DFT results

| Crystal | Symmetry | System | Theory | Electron affinity [eV] |
|---|---|---|---|---|
| Sb₂F₇ | P2₁/m | (101) slab, F termination above 3 F, from the bulk band edges | r²SCAN+rVV10 | 4.01 |
| Mg₃NF₃ | Pm3̄m | (210) slab, half a layer of MgF₂ termination above Mg₂NF, from the bulk band edges | DFT (r2SCAN) | 1.29 |
| C₈H₈Cu₂N₈ | P2₁/c | (010) slab, Cu termination above N, from the bulk band edges | hybrid DFT (HSE06) | 2.26 |
| VNbO₄ | I4₁md | (310) slab, 2 O termination above 2 O, NbV and 2 O, from the bulk band edges | r²SCAN+U | 4.97 |
| MoBiO₄F | C2/m | (001) slab, O termination above Mo, from the bulk band edges | DFT (r2SCAN) | 5.11 |
| cerium niobate | C2/c | (111̄) slab, O termination above Ce, from the bulk band edges | hybrid DFT (HSE06) | 1.07 |
| Ba2TeSe5 | Cm | (110) surface, ending in BaSe2 over Te, from the bulk band edges | hybrid DFT (HSE06) | 3.61 |
| CdNa₂Cl₄ | Pbam | (111) slab, Cl termination above Cl and Na, from the bulk band edges | hybrid DFT (HSE06) | 2.85 |
| VInZnF₆ | C2 | (100) slab, half a layer of F termination above half a layer of F and F, from the bulk band edges | r²SCAN+U | 4.42 |
| phosphorus heptabromide | Pnma | (110) slab, half a layer of Br termination above half a layer of Br, Br, Br, half a layer of Br, half a layer of Br and P, from the bulk band edges | r²SCAN+rVV10 | 4.78 |
| GaCuSeS | Cc | (010) slab, GaSeS termination above Cu, from the bulk band edges | hybrid DFT (HSE06) | 4.04 |
| Ca2W3O8 | Cm | (22-3) surface, ending in W2O4 (out of Ca2W3O8) over Ca2W3O8, from the bulk band edges | r²SCAN+U | 3.41 |